Simulation summary

Q: What does GGA-PBEsol give for ordered Hf0.75Zr0.25O2 (P-42m)?
A: The mean electron mass is 0.84 electron masses.